DFT results

Compound	System	Theory	Remark	²⁹Si isotropic hf coupling (Axx + Ayy + Azz)/3 [MHz]	²⁹Si anisotropic hyperfine parameter b (with A∥ = a + 2b) [MHz]
Si	interstitial Si neighboring Sb at a substitutional site, charge 0, spin 1/2, about Cs symmetry, nucleus: Si with 4 Si at 2.29 to 2.44 Å, part of the defect, 3.05 Å from the atom with the most spin	DD-PBE0 on HSE06 geometries	the isotropic part lacks core polarization	-6.34	-7.66